1. monoclinic PtSSe (C2/m), -1.2% biaxial strain in the (100) plane: DD-RSH-CAM calculated band gap 1.14 eV
2. tetragonal Li2LaAlO4 (I-42m), +2.4% biaxial strain in the (110) plane, other dimensions held: PBE0 calculated band gap 7.06 eV
3. Mg2Bi3As (C2): SCAN+rVV10 (remark: doubtful: the gap is so narrow that the bands may be crossed or inverted) calculated band gap 0.08 eV
4. rhombohedral Al5P2Sb3 (R3m): PBE0-1/3 calculated band gap 2.19 eV
5. hexagonal BaTiAs2 (P6_3/mmc), +3.6% biaxial strain in the (0001) plane, other dimensions held: TM calculated band gap 0.00 eV
6. trigonal HgZn7S8 (P3m1): RS-DDH calculated band gap 2.26 eV
7. Ag2Al3 (I4/mmm), on the lattice of Ru2Al3: HISS calculated band gap 0.00 eV
8. cubic IrRu (Pm-3m): HSE12 calculated band gap 0.00 eV